Simulation summary

Crystal & Symmetry & Theory & Magnetization M [μB per atom] \\
\hline
Ca3Mg4Si4 & I4/mmm & r2SCAN & 0.0 \\
half-Heusler ZrIrAs & F-43m & r2SCAN+rVV10 & 0.0 \\